When Sn dissolved in Mo₃Si (space group Pm3̄n) (Δμ_i ≤ 0 and vacancy E_f ≥ 0 as the only bounds on the rich limits, no limits from other compounds) is calculated with optB86b-vdW on r2SCAN geometries (remark: the same calculation in r2SCAN missed its lab check; this route is in doubt), the equilibrium activation energy of diffusion by Mo vacancies, from its most stable site (Mo-rich) is 6.65 eV and the equilibrium activation energy of diffusion by Mo vacancies, from its most stable site (Si-rich) is 4.62 eV.
When dissolved Cr in Mo3Al (space group Pm-3n) (rich limits set by the pure elements or spontaneous vacancies, ignoring other compounds) is calculated with optB86b-vdW on r2SCAN geometries (remark: the same calculation in r2SCAN missed its lab check; this route is in doubt), the equilibrium activation energy of diffusion by Mo vacancies, from its most stable site (Mo-rich) is 6.17 eV and the equilibrium activation energy of diffusion by Mo vacancies, from its most stable site (Al-rich) is 5.87 eV.
We ran RPBE on r2SCAN geometries on Ge dissolved in Mo₂C (space group Pbcn) (Δμ_i ≤ 0 and vacancy E_f ≥ 0 as the only bounds on the rich limits, no limits from other compounds) (remark: the same calculation in r2SCAN missed its lab check) and found that its equilibrium activation energy of diffusion by Mo vacancies, from its most stable site (Mo-rich) is 4.75 eV and its equilibrium activation energy of diffusion by Mo vacancies, from its most stable site (C-rich) is 4.47 eV.
When Rh dissolved in MoN (space group Pnma) (Δμ_i ≤ 0 and vacancy E_f ≥ 0 as the only bounds on the rich limits, no limits from other compounds) is calculated with PBEsol on r2SCAN geometries (remark: the same calculation in r2SCAN missed its lab check; the perfect host can distort, which makes this less sure; this route is in doubt), the equilibrium activation energy of diffusion by Mo vacancies, from its most stable site (Mo-rich) is 3.80 eV and the equilibrium activation energy of diffusion by Mo vacancies, from its most stable site (N-rich) is 2.72 eV.
We ran DFT-r2SCAN on Y dissolved in MoSi₂ (space group I4/mmm) (Δμ_i ≤ 0 and vacancy E_f ≥ 0 as the only bounds on the rich limits, no limits from other compounds) (remark: this method missed its lab check; may not be converged with the cell's size; this route is in doubt) and found that its equilibrium activation energy of diffusion by Mo vacancies, from its most stable site (Mo-rich) is 10.51 eV and its equilibrium activation energy of diffusion by Mo vacancies, from its most stable site (Si-rich) is 7.65 eV.